Computed values

At the r²SCAN+rVV10 level, Cs2KGdCl6 in Fm-3m shows an absolute difference between majority- and minority-spin VBM energies of 0.00 eV and an E_CBM(opposite spin) − E_CBM of 0.95 eV.